Calculated properties

At the r²SCAN level, Ba3SrPt8Ge2Sb6 [Fmm2] shows a mean distance from Sr to its 18 nearest neighbours of 3.575 Å.